Na3Cu2As2 [Pm] / r2SCAN meta-GGA / density: 3.50 g/cc / signed distance to the hull of all other phases (positive above): 141 meV atom⁻¹ / energy of cohesion: 2.68 eV atom⁻¹ / total DOS at the Fermi energy: 0.55 per eV per atom
Li2O [Fm-3m], element: Li, temperature: 600, vacancies: 0 / PET-MAD, by classical dynamics (remark: an upper limit) / log10 of the Li tracer diffusivity (or its upper bound) at 600 K in the defect-free crystal from universal MLIP molecular dynamics: -8.28 cm²/s / log ionic conductivity log₁₀ σ_Li at 600 K, or its upper bound, from universal-potential MD simulations of the ideal crystal: -2.89 S/cm